- Ti2CN (space group I41/amd), Cd on Ti's site, an ordered alloy: PBEsol on r2SCAN geometries (remark: not checked against measurements) solution energy (against bulk Cd and bulk Ti) 6.85 eV
- quartz-type germanium oxide, Si_{Ge} defect, charge 0, C2 symmetry, local vibrational mode: the 2nd highest of 10: HSE06 at r2SCAN's lattice (remark: its lab check passed, but had no case like this; may lie within the host's longitudinal optical band) harmonic wavenumber 1042 cm-1
- inverse spinel dizinc stannate (space group No. 91), Pd_{Sn} defect: r²SCAN distance from the Pd atom to its nearest neighbour, O (charge +1) 1.99 Å, displacement of the Pd atom from the lattice site (charge +1) 0.06 Å, distance from the Pd atom to its nearest neighbour, O (charge 0) 2.01 Å, displacement of the Pd atom from the lattice site (charge 0) 0.06 Å, distance from the Pd atom to its nearest neighbour, O (charge -1) 2.03 Å, displacement of the Pd atom from the lattice site (charge -1) 0.03 Å
- gas-phase ligand exchange MoH2(EtCp)2 + SiH2Cl2 → MoH(EtCp)2Cl + SiH3Cl: ωB97X-D3(BJ) Mo-H distance (reacting bond in the first reactant) 1.67 Å, Mo-H Mayer bond order (reacting bond in the first reactant) 0.84, Hirshfeld charge on the Mo in the first reactant 0.35 e, Si-Cl distance (reacting bond in the second reactant) 2.04 Å, Si-Cl Mayer bond order (reacting bond in the second reactant) 1.18, Hirshfeld charge on the Si in the second reactant 0.35 e
- isolated slab of 6 cation layers cut parallel to the (100) plane of β-Ga2O3 (space group C2/m), indexed on a 12.2 × 3.0 × 5.8 Å cell, 2×1 cell, bare, doped with 1 Mg for Ga and 1 interstitial H per 35 Å² cell, dopants in the outermost cation layer: one-shot HSE06 on r2SCAN+rVV10 orbitals and geometries (remark: not checked against measurements) solution energy (taking up rock-salt MgO and H2O and giving off β-Ga2O3) -0.482 eV per Mg
- α-SiO2(0001) (quartz) bearing 9.7 geminal Si-OH groups per nm², ordered monolayer of the aminosilane C10H16F9NSi (O-H* + R-SiMe2(NMe2) → O-SiMe2R* + HNMe2, R = 1H,1H,2H,2H-perfluorohexyl), 1.95 molecules per nm², 2 per cell: rev-vdW-DF2 (remark: this kind of calculation missed its lab check) monolayer thickness (from the uncoated surface's top atom to the molecules', not counting H) 7.8 Å
- 1L Ga2SSe2 (α-In2Se3 prototype, bottom→top S-Ga-Se-Ga-Se), the polar form is the one with its fourfold metal below, uniform polarization reversal at fixed lattice, starting with the fourfold metal below and sixfold above, s is the path length over all atoms: r2SCAN+rVV10 (remark: not checked against measurements) electrostatic potential step at s = 4.3 Å (vacuum above minus below) 1.59 V
- Ru(0001) fully covered with fcc-site H, N atom (in C16H40N4Ta, which has no bond to the surface; bonded to 2 C and Ta; one of 2 alike) of reacted Ta(NtBu)(NEt2)3 (turned into C16H40N4Ta (with H from the slab, with no bond to the surface)), coverage 0.63 per nm²: r2SCAN ΔSCF on r2SCAN+rVV10 geometries (remark: not checked against measurements; other products may be lower) initial-state part of the N 1s shift (relative to N bonded to 2 C and Ta in gaseous Ta(NtBu)(NEt2)3, after adding the adsorbate-free surface's work function) 2.23 eV
- β-phase Si3N4 (0001) surface with areal densities of 6.0 NH2/nm² and 6.0 NH/nm², band of the Si-N stretch of NH2 bonded to Hf and Si (mixed with the motion of the slab's own bonds; 5 modes per cell) at the reacting site before the step N-HfCl3* + N2H4 → N-HfCl2(NHNH2)* + HCl (earlier: HfCl4 binds at N-H and loses Cl as HCl), 1.5 nm² cell: GGA-PBEsol (remark: not checked against measurements; rough, from few k-points) infrared intensity (per cell, summed over both in-plane directions) 980 km/mol
- amorphous indium gallium zinc oxide with an atomic ratio of In:Ga:Zn = 5:1:3, In atom (bonded to 6 O; 3.64 Å from the defect) at an O vacancy (charge +2; the missing O was bonded to 1 In, 1 Ga and 1 Zn; nearest metals Ga at 1.8 Å, Zn at 2.1 Å, In at 2.4 Å, Zn at 3.3 Å and In at 3.4 Å): r²SCAN (remark: not checked against measurements; a learned potential made the glass; without the cell's charged background, about 0.2 eV higher per unit of positive charge; with the core hole its sign may differ) initial-state In 1s binding-energy shift (relative to its element's mean in the defect-free film) -0.43 eV, initial-state In 1s binding-energy shift (relative to the same atom without the defect) 0.04 eV
- SiH2Cl2* → SiHCl2* + H* on Si-terminated CoSi2(111) with 4.0 Cp nm⁻² preadsorbed, 1.49 nm² cell: rev-vdW-DF2 (remark: the layer has a lower arrangement that the search missed; the layer rearranges into a higher form than its reference, and a lower one may exist) Si-H distance in the transition state (breaking bond) 1.58 Å, magnitude of the transition state's imaginary frequency (rigid slab) 42 cm-1, net Bader charge on the adsorbate in the transition state -0.09 e, zero-point correction to the forward barrier -0.02 eV
- P at the coincidence interface of Ru(0001) with N-terminated wurtzite AlN(000-1), one solute atom per 0.76 nm², matched at 4:3 surface cells, rotated by 30°, AlN strained by 0.5% and 0.5%: GGA-PBEsol (remark: not checked against measurements; an idealized interface, with no sites tried inside the AlN) segregation energy from a substitutional site in bulk Ru (negative if bound) (most stable site) -1.59 eV